[hybrid DFT (HSE06)] Mo4 Ta1 (#87): density of states within about 0.2 eV of the Fermi energy = 0.374 states/eV per atom
[DFT-PBEsol] B1 Ba3 O3 Sb1 (#194): bulk modulus B_0 = 49 GPa
[HSE03+SOC] ordered Zr0.5Ti0.5Te2 (#10), -2% [001] uniaxial strain (remark: doubtful): density of states within about 0.2 eV of the Fermi energy = 0.237 states/eV per atom
[DFT-PBEsol] Co2 La2 Si1 Sn1 (#99) (remark: doubtful: it relaxed to a cell whose proportions differ from the given one's by over 8%): average volume per atom = 20.9 Å³ per atom
[DFT (LDA)] Cs2RbI3 (P-3m1): calculated smallest direct gap = 3.869 eV
[PET-OMat-S (machine-learned potential)] Au5 Ba1 Zn1 (#119): bulk modulus B_0 = 86 GPa
[sX-LDA] H1 I2 Rb1 (#140): calculated energy gap = 4.30 eV
[PET-OMAD-S (machine-learned potential)] InAl5N4As2 (R3) (remark: without LO-TO splitting): highest Γ-point phonon frequency = 798 cm-1
[DFT-PBEsol] Cr3 V1 (#225): ΔH_f = -0.07 eV per atom
[DFT (r2SCAN)] Fe1 Mo2 Ni1 Ta2 (#12): calculated energy gap = 0.00 eV
[hybrid DFT (HSE06)] As2 Ca1 Mn2 (#164), (0001)-plane biaxial strain: +3% (remark: not the ground state): total magnetic moment per atom = 2.00 μB per atom
[HSE06+BSE] ordered Sc0.4Ga0.6N (#44): binding energy E_b of the lowest-energy direct exciton = 0.256 eV, refractive index at λ = 589 nm from the Bethe–Salpeter equation = 2.509
[hybrid DFT (HSE06)] Pb1 Si7 (#146): calculated energy gap = 0.00 eV
[hybrid DFT (HSE06)] InAl4N4As (R3m): calculated energy gap = 0.00 eV
[SevenNet-0 (machine-learned potential)] ZrPdNiSi2 (I-4m2): lowest q = 0 optical phonon frequency ν_opt (minus sign if imaginary) = 116.9 cm-1
[MACE-MPA-0+D3(BJ) (machine-learned potential)] Ba1 Cd2 K2 O4 (#12) (remark: without LO-TO splitting): highest Γ-point phonon frequency = 458 cm-1